Formula & Case & Method & Remark & Result \\
\hline
monoclinic ZrO$_2$(001) after fluorination, with 7.5 bridging F per nm² & recoil ejection of Zr from the surface, kick along the outward normal to the Zr atom, which has 4 Zr-O and 2 Zr-F bonds to the surface and lies 1.14 Å below the highest atom, 1.07 nm² cell at 0 K, one trajectory after a recoil of 13.94 eV, the departing fragment being the kicked atoms with any ligands that hung on them, less any that have broken away & r2SCAN molecular dynamics & - & rise of the departing fragment at 9.81 fs 0.52 angstrom; rise of the departing fragment at 21.28 fs 1.05 angstrom; rise of the departing fragment at 34.53 fs 1.58 angstrom; rise of the departing fragment at 47.63 fs 2.01 angstrom; rise of the departing fragment at 68.25 fs 2.55 angstrom; rise of the departing fragment at 98.56 fs 3.00 angstrom \\
O-dosed single-layer MoS$_2$, 11.5 O per nm² & recoil ejection of SO2 from the surface, 2.747 eV recoil of SO$_2$ as a whole along the outward surface normal, 2 S-O bonds to the surface, S 3.55 Å below the highest atom, 1.40 nm² cell, 0 K, single trajectory, departing fragment = kicked atoms plus any ligands still attached, minus any atoms that broke away & r2SCAN molecular dynamics & may be off, as the trajectory didn't conserve energy well & rise of the departing fragment at 377.03 fs 3.50 angstrom \\
low-cristobalite SiO$_2$(101) with 4.9 single silanol groups per nm², then 3.7 HF per nm² added & recoil ejection of HF from the surface, kick along the outward normal to the group HF as a whole, which has no covalent bonds to the surface and whose F lies 0.45 Å below the highest atom, 1.63 nm² cell at 0 K, one trajectory after a recoil of 1.359 eV, the departing fragment being the kicked atoms with any ligands that hung on them, less any that have broken away & r2SCAN molecular dynamics & may be off, as the trajectory didn't conserve energy well & rise of the departing fragment at 130.3 fs 3.51 angstrom; rise of the departing fragment at 164.8 fs 4.01 angstrom; rise of the departing fragment at 205.3 fs 4.51 angstrom; rise of the departing fragment at 328.3 fs 5.00 angstrom \\
amorphous HfO$_2$ with 6.7 OH per nm², then with OH replaced by Cl at 1.7 per nm² & recoil ejection of HfCl from the surface, Hf at z$_{top}$ − 3.57 Å (z$_{top}$ = highest atom), HfCl kicked as one unit along the outward normal with its shared ligands, bonded to the surface via 6 Hf-O and 1 Cl-Hf, A = 1.19 nm², T = 0 K, 13.71 eV recoil, single trajectory, fragment = kicked atoms + ligands that went with them − any that came off & r2SCAN molecular dynamics & may be off, as the trajectory didn't conserve energy well; a learned potential made the glass & rise of the departing fragment at 14.8 fs 0.50 angstrom; rise of the departing fragment at 32.8 fs 1.03 angstrom; rise of the departing fragment at 53.8 fs 1.51 angstrom; rise of the departing fragment at 80.8 fs 2.01 angstrom; rise of the departing fragment at 112.3 fs 2.52 angstrom; rise of the departing fragment at 148.3 fs 3.02 angstrom \\
wz-ZnO(10$\bar{1}$0) surface, modified from bare by replacing O with 2 F (6.0 nm⁻²) & recoil ejection of ZnF from the surface, outward-normal kick to the whole ZnF group incl. shared ligands, 1 Zn-O, 2 Zn-F and 1 F-Zn bonds to the surface, Zn 0.75 Å below the highest atom, 1.34 nm² cell, 0 K, one trajectory, 12.09 eV recoil, departing fragment = kicked atoms plus ligands that stayed on them, minus any that broke away & r2SCAN molecular dynamics & may be off, as the trajectory didn't conserve energy well & rise of the departing fragment at 9.93 fs 0.52 angstrom; rise of the departing fragment at 20.69 fs 1.04 angstrom; rise of the departing fragment at 31.98 fs 1.56 angstrom; rise of the departing fragment at 44.39 fs 2.07 angstrom; rise of the departing fragment at 58.72 fs 2.58 angstrom; rise of the departing fragment at 73.52 fs 3.01 angstrom \\
AlN(0001) carrying 3 F per 4 outermost Al & recoil ejection of AlF from the surface, Al at z$_{top}$ − 1.81 Å (z$_{top}$ = highest atom), AlF kicked as one unit along the outward normal with its shared ligands, bonded to the surface via 3 Al-N and 1 F-Al, A = 1.00 nm², T = 0 K, 13.7 eV recoil, single trajectory, fragment = kicked atoms + ligands that went with them − any that came off & r2SCAN molecular dynamics & - & rise of the departing fragment at 7.24 fs 0.54 angstrom; rise of the departing fragment at 15.16 fs 1.06 angstrom; rise of the departing fragment at 24.25 fs 1.55 angstrom; rise of the departing fragment at 36.52 fs 2.04 angstrom; rise of the departing fragment at 54.69 fs 2.52 angstrom; rise of the departing fragment at 77.36 fs 3.01 angstrom \\
β-Si3N4(0001) with 6.0 Cl and 6.0 NH per nm² & recoil ejection of SiCl from the surface, kick along the outward normal to the group SiCl as a whole, which has 3 Si-N bonds to the surface and whose Si lies 1.80 Å below the highest atom, 1.50 nm² cell at 0 K, one trajectory after a recoil of 33.22 eV, the departing fragment being the kicked atoms with any ligands that hung on them, less any that have broken away & r2SCAN molecular dynamics & - & rise of the departing fragment at 43.42 fs 3.52 angstrom; rise of the departing fragment at 50.99 fs 4.02 angstrom; rise of the departing fragment at 58.83 fs 4.51 angstrom; rise of the departing fragment at 101.38 fs 5.00 angstrom; rise of the departing fragment at 119.38 fs 5.51 angstrom \\
fluorinated anatase TiO2(101), with 5.2 terminal F and 5.2 bridging F per nm² & recoil ejection of TiF from the surface, kick along the outward normal to the group TiF as a whole with ligands that it shared with its neighbours, which has 5 Ti-O and 1 F-Ti bonds to the surface and whose Ti lies 2.80 Å below the highest atom, 1.16 nm² cell at 0 K, one trajectory after a recoil of 24.8 eV, the departing fragment being the kicked atoms with any ligands that hung on them, less any that have broken away & r2SCAN molecular dynamics & - & rise of the departing fragment at 6.46 fs 0.54 angstrom; rise of the departing fragment at 13.24 fs 1.07 angstrom; rise of the departing fragment at 20.48 fs 1.58 angstrom; rise of the departing fragment at 27.1 fs 2.00 angstrom; rise of the departing fragment at 35.97 fs 2.51 angstrom; rise of the departing fragment at 46.32 fs 3.02 angstrom \\